Task: estimate the DFT-LDA result for As6 Ga5 In1 [P31m] (-1.5% strain applied along the [11-20] axis) (remark: doubtful: the gap is so narrow that the bands may be crossed or inverted).
Answer: calculated direct gap Eg,dir 0.033 eV

Task: estimate the r2SCAN+D3(BJ) result for S3 Si1 Zn1 [R-3] (remark: without LO-TO splitting).
Answer: top zone-centre optical mode 483 cm^-1